MACE-MPA-0 (machine-learned potential) gives Ni2 Pd1 Ti2 in P4/mbm a lowest optical phonon at the zone centre (negative if imaginary) of 80.38 cm⁻¹.

DFT-PBEsol gives La2 Ni3 Si2 in C2/m a lowest optical phonon at the zone centre (negative if imaginary) of 70.30 cm⁻¹.

SevenNet-0 (machine-learned potential) gives F5 K2 Ti1 in Immm a lowest optical phonon at the zone centre (negative if imaginary) of 91.72 cm⁻¹.

PET-OMat-S (machine-learned potential) predicts that Au2 Sb2 Sn1 in R-3m has a lowest optical phonon at the zone centre (negative if imaginary) of 57.93 cm⁻¹.

PET-MAD-S 1.6 (machine-learned potential) gives Bi1 Sn2 Zn1 in R3m a lowest optical phonon at the zone centre (negative if imaginary) of 61.12 cm⁻¹.

PET-OMAD-S (machine-learned potential) gives C2 Nb5 in C2/c a lowest optical phonon at the zone centre (negative if imaginary) of 74.33 cm⁻¹.

DFT-PBEsol predicts that Mg1 Pb3 S2 Se2 in R3m has a lowest optical phonon at the zone centre (negative if imaginary) of 40.25 cm⁻¹.

DFT-PBEsol gives Bi2 F1 In1 O4 in C2/m a lowest optical phonon at the zone centre (negative if imaginary) of 56.15 cm⁻¹.